1. PtRu in P4/nmm, No. 129: r2SCAN meta-GGA net magnetization 0.00 Bohr magnetons per atom
2. CsAu3 in R-3m: r2SCAN+rVV10 net magnetization 0.00 Bohr magnetons per atom